formula & space group & method & result \\
\hline
BaSr$_2$MoN$_4$ & Pmn2$_1$ & DFT (r2SCAN) & strongest Raman line 369 cm-1; strongest Raman line percent of area 12; strongest Raman line efficiency 180 ×10⁻⁹ per cm per sr; total Raman efficiency 1500 ×10⁻⁹ per cm per sr; mean electronic permittivity 5.01 \\
BaSiB2Se6 & P1 & DFT (r2SCAN) & strongest Raman line 226 cm-1; strongest Raman line percent of area 16; strongest Raman line efficiency 600 ×10⁻⁹ per cm per sr; total Raman efficiency 3700 ×10⁻⁹ per cm per sr; mean electronic permittivity 6.35 \\
SrCaSeS & R3m & r2SCAN+rVV10 and r2SCAN & strongest Raman line 239 cm-1; strongest Raman line percent of area 60; strongest Raman line efficiency 15 ×10⁻⁹ per cm per sr; total Raman efficiency 25 ×10⁻⁹ per cm per sr; mean electronic permittivity 4.70 \\
CuSCN & P63mc & DFT (r2SCAN) & strongest Raman line 2197 cm-1; strongest Raman line percent of area 52; strongest Raman line efficiency 3400 ×10⁻⁹ per cm per sr; total Raman efficiency 6400 ×10⁻⁹ per cm per sr; mean electronic permittivity 4.59 \\
ZnBeGe$_2$N$_4$ & I$\bar{4}$ & DFT (r2SCAN) & strongest Raman line 600 cm-1; strongest Raman line percent of area 41; strongest Raman line efficiency 290 ×10⁻⁹ per cm per sr; total Raman efficiency 710 ×10⁻⁹ per cm per sr; mean electronic permittivity 5.29 \\
barium aluminum borate difluoride (BaAl(BO$_3$)F$_2$) & P$\bar{6}$2c & DFT (r2SCAN) & strongest Raman line 471 cm-1; strongest Raman line percent of area 34; strongest Raman line efficiency 21 ×10⁻⁹ per cm per sr; total Raman efficiency 60 ×10⁻⁹ per cm per sr; mean electronic permittivity 2.67 \\
Ba2NbN3 & C2/c & DFT (r2SCAN) & strongest Raman line 776 cm-1; strongest Raman line percent of area 18; strongest Raman line efficiency 680 ×10⁻⁹ per cm per sr; total Raman efficiency 3700 ×10⁻⁹ per cm per sr; mean electronic permittivity 5.92 \\
BiGa$_2$Al(BO$_3$)$_4$ & C2 & DFT (r2SCAN) & strongest Raman line 643 cm-1; strongest Raman line percent of area 19; strongest Raman line efficiency 17 ×10⁻⁹ per cm per sr; total Raman efficiency 94 ×10⁻⁹ per cm per sr; mean electronic permittivity 3.63 \\
K$_2$NdP$_5$O$_{15}$ & Cc & DFT (r2SCAN) & strongest Raman line 1180 cm-1; strongest Raman line percent of area 20; strongest Raman line efficiency 37 ×10⁻⁹ per cm per sr; total Raman efficiency 180 ×10⁻⁹ per cm per sr; mean electronic permittivity 2.50 \\
GaAl$_2$N$_3$ & Cm & DFT (r2SCAN) & strongest Raman line 583 cm-1; strongest Raman line percent of area 13; strongest Raman line efficiency 19 ×10⁻⁹ per cm per sr; total Raman efficiency 140 ×10⁻⁹ per cm per sr; mean electronic permittivity 4.56 \\
Cs$_2$Te$_2$ & Pbam & r2SCAN+rVV10 and r2SCAN & strongest Raman line 174 cm-1; strongest Raman line percent of area 44; strongest Raman line efficiency 7300 ×10⁻⁹ per cm per sr; total Raman efficiency 17000 ×10⁻⁹ per cm per sr; mean electronic permittivity 5.03 \\
Cu$_2$ZnO$_4$ & I4$_1$/amd & DFT (r2SCAN) & strongest Raman line 670 cm-1; strongest Raman line percent of area 78; strongest Raman line efficiency 9100 ×10⁻⁹ per cm per sr; total Raman efficiency 12000 ×10⁻⁹ per cm per sr; mean electronic permittivity 7.57 \\
BiSbSe$_3$ & Pnma & r2SCAN+rVV10 and r2SCAN & strongest Raman line 162 cm-1; strongest Raman line percent of area 28; strongest Raman line efficiency 39000 ×10⁻⁹ per cm per sr; total Raman efficiency 140000 ×10⁻⁹ per cm per sr; mean electronic permittivity 13.74 \\
La3Y13O24 & C2 & DFT (r2SCAN) & strongest Raman line 352 cm-1; strongest Raman line percent of area 17; strongest Raman line efficiency 44 ×10⁻⁹ per cm per sr; total Raman efficiency 270 ×10⁻⁹ per cm per sr; mean electronic permittivity 3.82 \\
MgAg2Zn & Fm-3m & DFT (r2SCAN) & strongest Raman line 98 cm-1 \\
AgCd$_2$InS$_4$ & I$\bar{4}$2m & r2SCAN+rVV10 and r2SCAN & strongest Raman line 252 cm-1; strongest Raman line percent of area 45; strongest Raman line efficiency 2000 ×10⁻⁹ per cm per sr; total Raman efficiency 4400 ×10⁻⁹ per cm per sr; mean electronic permittivity 5.99 \\
Sr$_3$Lu$_4$O$_9$ & R3 & DFT (r2SCAN) & strongest Raman line 367 cm-1; strongest Raman line percent of area 15; strongest Raman line efficiency 22 ×10⁻⁹ per cm per sr; total Raman efficiency 150 ×10⁻⁹ per cm per sr; mean electronic permittivity 3.73 \\
In$_3$AsS$_3$ & Cm & r2SCAN+rVV10 and r2SCAN & strongest Raman line 147 cm-1; strongest Raman line percent of area 32; strongest Raman line efficiency 2200 ×10⁻⁹ per cm per sr; total Raman efficiency 6800 ×10⁻⁹ per cm per sr; mean electronic permittivity 6.64 \\
CsAu$_3$Se$_2$ & P$\bar{3}$m1 & r2SCAN+rVV10 and r2SCAN & strongest Raman line 212 cm-1; strongest Raman line percent of area 76; strongest Raman line efficiency 1500 ×10⁻⁹ per cm per sr; total Raman efficiency 2000 ×10⁻⁹ per cm per sr; mean electronic permittivity 6.09 \\
GeF2 & P212121 & r2SCAN+rVV10 and r2SCAN & strongest Raman line 462 cm-1; strongest Raman line percent of area 28; strongest Raman line efficiency 90 ×10⁻⁹ per cm per sr; total Raman efficiency 320 ×10⁻⁹ per cm per sr; mean electronic permittivity 3.04 \\
CaMg2WN4 & Pmn21 & DFT (r2SCAN) & strongest Raman line 916 cm-1; strongest Raman line percent of area 39; strongest Raman line efficiency 230 ×10⁻⁹ per cm per sr; total Raman efficiency 580 ×10⁻⁹ per cm per sr; mean electronic permittivity 4.64 \\
Sr$_5$CaO$_6$ & C2/m & DFT (r2SCAN) & strongest Raman line 358 cm-1; strongest Raman line percent of area 23; strongest Raman line efficiency 0.67 ×10⁻⁹ per cm per sr; total Raman efficiency 2.9 ×10⁻⁹ per cm per sr; mean electronic permittivity 3.52 \\
MgBeSn2P4 & I-4 & DFT (r2SCAN) & strongest Raman line 289 cm-1; strongest Raman line percent of area 37; strongest Raman line efficiency 6900 ×10⁻⁹ per cm per sr; total Raman efficiency 19000 ×10⁻⁹ per cm per sr; mean electronic permittivity 9.18 \\
Ba$_5$Au$_2$O$_8$ & I4/mmm & DFT (r2SCAN) & strongest Raman line 558 cm-1; strongest Raman line percent of area 39; strongest Raman line efficiency 450 ×10⁻⁹ per cm per sr; total Raman efficiency 1200 ×10⁻⁹ per cm per sr; mean electronic permittivity 4.53 \\